DFT results

Compound, Case, Theory, Remark, Result
"Cu (111), bare", "reaction Ru(EtCp)(dmpd) → C14H19Ru* + H* (by C-H scission; Ru(EtCp)(dmpd) = (2,4-dimethylpentadienyl)(ethylcyclopentadienyl)ruthenium) at a full inhibitor layer of butanethiol (bound by BuSH → C4H9S* + ½ H2; 6.1 per nm²), less one molecule per cell,, 1.48 nm² slab cell, gas phase at 10 Pa", transition-state theory on rev-vdW-DF2//r²SCAN+rVV10, "not checked against measurements; a product has no bond to the surface, and might desorb; an unconfirmed saddle; with estimated vibrations", "common logarithm of the net per-site reaction rate in s⁻¹ at 150 °C, competition from other reactions ignored -33.3; common logarithm of the net per-site reaction rate in s⁻¹ at 250 °C, competition from other reactions ignored -27.2; common logarithm of the net per-site reaction rate in s⁻¹ at 350 °C, competition from other reactions ignored -22.9"
methylated amorphous SiO₂ with 2.8 × 10¹⁴ Si-CH₃/cm² and 1.4 × 10¹⁴ OH/cm² (SiOCH model), "reaction [C4H10O3P]* + Ru(PhEt)(Et-chd) → [C4H10O3P]Ru(PhEt)* + Et-chd (Ru(PhEt)(Et-chd) = (1-ethyl-1,4-cyclohexadiene)(ethylbenzene)ruthenium) at a full inhibitor layer of butylphosphonic acid (bound by BuPO3H2 + OH* → PC4H10O3* + H2O; 0.7 per nm²), 1.45 nm² slab cell, gas phase at 10 Pa", transition-state theory on optB88-vdW//r²SCAN+rVV10, "not checked against measurements; from a constrained structure, not a true saddle; one patch of a glass that a learned potential made; the constraint may raise the top; the products lie above the transition state; the slab may have a lower form; with estimated vibrations", "common logarithm of the net per-site reaction rate in s⁻¹ at 150 °C, competition from other reactions ignored -24.0; common logarithm of the net per-site reaction rate in s⁻¹ at 250 °C, competition from other reactions ignored -19.1; common logarithm of the net per-site reaction rate in s⁻¹ at 350 °C, competition from other reactions ignored -16.3"
"Si₀.₅Ge₀.₅(100) carrying OH on the Si and H on the Ge of each dimer, alternately on either side of the row", "reaction Ge-H* + Ru(tmm)(CO)3 → Ge-Ru(CO)3(tmm·H)* (Ru(tmm)(CO)3 = tricarbonyl(trimethylenemethane)ruthenium), lateral cell area: 1.22 nm²", HSE06-D3(BJ)//r²SCAN+rVV10, r2SCAN+rVV10 missed its lab check on barriers; one random arrangement of the alloy, activation energy from the adsorbed state 1.60 eV; transition-state energy relative to the separated reactants 0.93 eV
amorphous HfO₂ with 6.7 OH per 100 Å² of surface, "reaction O-[C4H12NSi]* + Hf(OiPr)4 → O-Hf(OiPr)3* + [C4H12NSi]OiPr (Hf(OiPr)4 = tetraisopropoxohafnium) at a full inhibitor layer of bis(dimethylamino)dimethylsilane (bound by SiMe2(NMe2)2 + H* → SiC4H12N* + C2H7N; 1.7 per nm²), less one molecule per cell,, 1.19 nm² slab cell, gas phase at 10 Pa", transition-state theory on rev-vdW-DF2//r²SCAN+rVV10, not checked against measurements; crowded by its periodic images; one patch of a glass that a learned potential made; with estimated vibrations, "common logarithm of the net per-site reaction rate in s⁻¹ at 150 °C, competition from other reactions ignored -7.1; common logarithm of the net per-site reaction rate in s⁻¹ at 250 °C, competition from other reactions ignored -7.0; common logarithm of the net per-site reaction rate in s⁻¹ at 350 °C, competition from other reactions ignored -7.0"
"disordered RuO₂ layer on Ru(0001), with 3.8 OH per nm² (a model of ruthenium's native oxide)", "reaction Ru(chd)(CO)3 → RuC9H8O3* (in which its C bonds to the surface's O; Ru(chd)(CO)3 = tricarbonyl(1,3-cyclohexadiene)ruthenium), 1.57 nm² slab cell, gas phase at 10 Pa", transition-state theory on optB88-vdW//r²SCAN+rVV10, "r2SCAN+rVV10 missed its lab check on sticking probabilities; a lower, reacted state exists; its electronic state is in doubt; one patch of a glass that a learned potential made; the product can fall back, so it assumes a further step that takes 1 s", "common logarithm of the net per-site reaction rate in s⁻¹ at 150 °C, competition from other reactions ignored 0.3; common logarithm of the net per-site reaction rate in s⁻¹ at 250 °C, competition from other reactions ignored -2.8; common logarithm of the net per-site reaction rate in s⁻¹ at 350 °C, competition from other reactions ignored -4.9; common logarithm of the net per-site reaction rate in s⁻¹ at 450 °C, competition from other reactions ignored -6.4"
amorphous TiO₂ with 4.1 OH per 100 Å² of surface, "reaction Mo(C6H6)2 → Mo(C6H6)* + C6H6, 1.46 nm² slab cell, gas phase at 10 Pa", transition-state theory on HSE06-D3(BJ)//r²SCAN+rVV10, r2SCAN+rVV10 missed its lab check on sticking probabilities; a lower path may exist; a spin crossing wasn't calculated; its electronic state is in doubt; one patch of a glass that a learned potential made; the saddle covers only part of the step; the saddle may be that of another motion, log10(k_rev/s⁻¹) at 250 °C 9.0
"Pt (111), bare", "reaction C5H4N* + H2O → pyridine + OH* at a full inhibitor layer of pyridine (bound by pyridine → C5H4N* + ½ H2; 4.2 per nm²), 1.67 nm² slab cell, gas phase at 10 Pa", transition-state theory on optB88-vdW//r²SCAN+rVV10, r2SCAN+rVV10 missed its lab check on layers' densities and losses, "Arrhenius E_a of the reaction from the adsorbed state at 250 °C 1.55 eV; log k (base 10, k in s⁻¹) for the surface reaction from the adsorbed state at 250 °C -4.1; log10(k_rev/s⁻¹) at 250 °C 8.0; Arrhenius-form activation energy for release of the gaseous product from the surface at 250 °C 0.50 eV; lg(k_des/s⁻¹) for gaseous product desorption, T = 250 °C 12.8; lg of the reactive collision probability at the surface at 250 °C -16.9"
bare W(110), "reaction C6H5* + H2O → C6H6 + OH* at a full inhibitor layer of C6H6 (bound by C6H6 → C6H5* + ½ H2; 2.7 per nm²), 1.48 nm² cell", r²SCAN+rVV10, -, q_Bader of the reacting O atom at the transition state -1.21 e; q_Bader of the reacting H atom at the transition state 0.47 e
"Ta (110), bare", "reaction Ru(EtCp)2 → Ru(EtCp)* + EtCp* (Ru(EtCp)2 = bis(ethylcyclopentadienyl)ruthenium), 1.23 nm² slab cell, gas phase at 10 Pa", transition-state theory on r²SCAN+rVV10, this method missed its lab check on sticking probabilities; a higher saddle may lie on the way, log10(k_rev/s⁻¹) at 250 °C -1.9; lg of the reactive collision probability at the surface at 250 °C 0.0
bare TiN(100), "reaction MoCl5 → MoCl4* + Cl* at a full inhibitor layer of benzoic acid (bound by PhCOOH → C7H5O2* + ½ H2; 5.6 per nm²), 1.78 nm² cell, gas at 10 Pa", transition-state theory on optB88-vdW//r²SCAN+rVV10, "not checked against measurements; a surface atom is drawn up, over an unknown barrier; each molecule is taken to wait as the bound ion; from a constrained structure, not a true saddle; the adsorbed precursor is ionized, so this holds only at about one per cell; with estimated vibrations", "Arrhenius E_a of the reaction from the adsorbed state at 400 °C 6.16 eV; log k (base 10, k in s⁻¹) for the surface reaction from the adsorbed state at 400 °C -35.3"
(0001)-oriented wurtzite ZnO with a hydroxyl-terminated surface carrying 5.6 bridged OH groups/nm², "reaction O-[C3H9Si]* + HfCl4 → O-HfCl3* + [C3H9Si]Cl at a full inhibitor layer of (dimethylamino)trimethylsilane (bound by SiMe3(NMe2) + H* → SiC3H9* + C2H7N; 2.8 per nm²), lateral cell area: 1.44 nm²", r²SCAN+rVV10, not checked against measurements; the polar slab has an unscreened field; the top may be a constrained point on the way into the layer, transition-state energy relative to the separated reactants 0.09 eV
"Ru (0001), bare", "tris(acetylacetonato)rhodium adsorbed on a full inhibitor layer of (dimethylamino)trimethylsilane (bound by SiMe3(NMe2) → SiC5H14N* + ½ H2; 1.9 per nm²), less one molecule per cell,, lateral cell area: 1.57 nm²", transition-state theory on r²SCAN+rVV10, not checked against measurements; with estimated vibrations, Arrhenius E_des for intact molecular desorption at 250 °C 2.30 eV; log10(ν_des / s⁻¹) for desorption of the intact molecule at 250 °C 22.8; log10 k_des (k_des in s⁻¹) for desorption of the intact molecule at 150 °C -4.6; log10 k_des (k_des in s⁻¹) for desorption of the intact molecule at 250 °C 0.6; log10 k_des (k_des in s⁻¹) for desorption of the intact molecule at 350 °C 4.2
amorphous Al2O3 with 7.2 OH per nm², "reaction Ru(acac)2(CO)2 → Ru(acac)2(CO)* + CO (Ru(acac)2(CO)2 = bis(acetylacetonato)dicarbonylruthenium), 2.22 nm² cell, gas at 10 Pa", transition-state theory on ωB97M-V//r²SCAN+rVV10, r2SCAN+rVV10 missed its lab check on sticking probabilities; a higher saddle may lie on the way; an unconfirmed saddle; an upper limit; one patch of a glass that a learned potential made; the slab has a lower form; with estimated vibrations, "log k (base 10, k in s⁻¹) for the surface reaction from the adsorbed state at 250 °C -0.4"
a-MoO₃ with 4.1 OH/nm² (Mo native oxide model), "reaction Ru(PhEt)(Et-chd) → C16H21Ru* + H* (by C-H scission; Ru(PhEt)(Et-chd) = (1-ethyl-1,4-cyclohexadiene)(ethylbenzene)ruthenium), 1.46 nm² slab cell, gas phase at 10 Pa", transition-state theory on optB88-vdW//r²SCAN+rVV10, "r2SCAN+rVV10 missed its lab check on sticking probabilities; a by-product's leaving isn't counted; a lower path may exist; an upper limit; from a constrained structure, not a true saddle; its electronic state is in doubt; one patch of a glass that a learned potential made; other bonds change too; the product can fall back, so it assumes a further step that takes 1 s; with estimated vibrations", "common logarithm of the net per-site reaction rate in s⁻¹ at 150 °C, competition from other reactions ignored -8.8; common logarithm of the net per-site reaction rate in s⁻¹ at 250 °C, competition from other reactions ignored -7.2; common logarithm of the net per-site reaction rate in s⁻¹ at 350 °C, competition from other reactions ignored -6.1; common logarithm of the net per-site reaction rate in s⁻¹ at 450 °C, competition from other reactions ignored -5.5"
clean (111) surface of copper in comparison with amorphous SiO₂ bearing 4.1 OH per square nanometer, "initial uptake of trihydrido(trimethylamine)aluminium with no inhibitor, precursor partial pressure 10 Pa", transition-state theory on optB88-vdW//r²SCAN+rVV10 (no better than guessing on published processes), "r2SCAN+rVV10 missed its lab check on sticking probabilities; first steps on ideal surfaces, not a film's selectivity; one patch of a glass that a learned potential made; the slab has a lower form; this approach missed its lab check on selectivity; uptake on Cu(111) may be too high", orders of magnitude by which uptake on Cu(111) is faster than on SiO₂ at 150 °C 0.0; orders of magnitude by which uptake on Cu(111) is faster than on SiO₂ at 250 °C 0.0; orders of magnitude by which uptake on Cu(111) is faster than on SiO₂ at 350 °C 0.0
(2×1)-reconstructed Si(100) with each dimer capped by one OH and one H (OH groups all on the same side of the row), "MoCl5 adsorbed on a full inhibitor layer of (dimethylamino)trimethylsilane (bound by SiMe3(NMe2) + H* → SiC3H9* + C2H7N; 3.4 per nm²), less one molecule per cell,, lateral cell area: 1.18 nm²", optB88-vdW//r²SCAN+rVV10, not checked against measurements; an electron may have moved between the precursor and the surface, ΔE_ads for the molecularly adsorbed state (negative = stable) -1.33 eV
"β-Si3N4(0001) with 6.0 OH and 6.0 NH per nm², carrying the product of O-H* + MoCp2H2 → O-MoH(C5H5)2* + H2", "reaction MoH(C5H5)2* + H2 → MoH2(C5H5)* + CpH, lateral cell area: 1.50 nm²", r²SCAN+rVV10, the slab has a lower form, interatomic distance across the newly formed Mo–H bond in the relaxed product 1.68 Å
"amorphous WO3 with 4.1 OH per nm² (a model of tungsten's native oxide), carrying the product of O-H* + Ru(dmbd)(CO)3 → O-Ru(CO)3(dmbd·H)*", "H2 adsorbed, 1.46 nm² slab cell, gas phase at 10 Pa", transition-state theory on HSE06-D3(BJ)//r²SCAN+rVV10, not checked against measurements; one patch of a glass that a learned potential made, "log10 of the equilibrium fractional coverage by the intact molecule at 250 °C, ignoring reactions -7.3"
"Co (0001), bare", "reaction Ru(EtCp)2 → Ru(EtCp)* + EtCp* (Ru(EtCp)2 = bis(ethylcyclopentadienyl)ruthenium) at a full inhibitor layer of butylphosphonic acid (bound by BuPO3H2 → PC4H10O3* + ½ H2; 5.4 per nm²), less one molecule per cell,, lateral cell area: 1.47 nm²", r²SCAN+rVV10, "not checked against measurements; a surface atom is drawn up, over an unknown barrier; from a constrained structure, not a true saddle", "transition-state energy relative to the separated reactants 5.02 eV; activation energy from the adsorbed state 5.62 eV; ΔE_TS = E_TS(with inhibitor) − E_TS(without inhibitor), best site on each surface 5.63 eV"
"Mo (110), bare", "reaction MoF6 → MoF6* (between the inhibitors) at a full inhibitor layer of butanal (bound by butanal → C4H7O* + ½ H2; 5.9 per nm²), less one molecule per cell,, lateral cell area: 1.54 nm²", rev-vdW-DF2//r²SCAN+rVV10, "not checked against measurements; the adsorbed precursor is ionized, so this holds only at about one per cell; the top may be a constrained point on the way into the layer", activation energy from the adsorbed state 0.65 eV
"bare NiSi(010) surface, indexed in Pnma with b as the shortest axis", "reaction C4H9S* → C4H9* + S* at a full inhibitor layer of butanethiol (bound by BuSH → C4H9S* + H*; 4.4 per nm²), lateral cell area: 1.13 nm²", transition-state theory on rev-vdW-DF2//r²SCAN+rVV10, r2SCAN+rVV10 missed its lab check on layers' densities and losses; a lower path may exist; the slab has a lower form; with estimated vibrations, "Arrhenius activation energy of the forward reaction at 250 °C 0.48 eV; log10 k_fwd (k_fwd in s⁻¹) at 250 °C 8.9; log10 of the forward turnover frequency in s⁻¹ at 250 °C, neglecting the reverse reaction 8.9"
"hydroxylated hexagonal La2O3(0001), with 10.0 OH per nm²", "tetrakis(dimethylamido)hafnium adsorbed on a full inhibitor layer of butanethiol (bound by BuSH + OH* → C4H9S* + H2O; 5.8 per nm²), 1.20 nm² cell, gas at 10 Pa", transition-state theory on rev-vdW-DF2//r²SCAN+rVV10, "not checked against measurements; the slab has a lower form; the surface has many forms, and lower ones may exist; with estimated vibrations", "log10 of the equilibrium fractional coverage by the intact molecule at 250 °C, ignoring reactions -10.8"
"bare cubic TaN(100), distorted", "inhibitor layer of butylphosphonic acid (bound by BuPO3H2 → PC4H10O3* + ½ H2), lateral cell area: 1.54 nm²", r²SCAN+rVV10, this method missed its lab check on layers' densities and losses; its electronic state is in doubt; r2SCAN+rVV10's magnetism here may be an artefact, differential reaction energy per molecule between coverages of 0 and 0.6 nm⁻² -4.09 eV
bare CoSi₂(111) with the surface stacking sequence Si/Co/Si, "reaction C4H9S* → C4H8 + SH* at a full inhibitor layer of butanethiol (bound by BuSH → C4H9S* + H*; 3.6 per nm²), lateral cell area: 1.10 nm²", transition-state theory on optB88-vdW//r²SCAN+rVV10, r2SCAN+rVV10 missed its lab check on layers' densities and losses; a higher saddle may lie on the way; a structure isn't fully relaxed, log10 k_fwd (k_fwd in s⁻¹) at 250 °C 0.9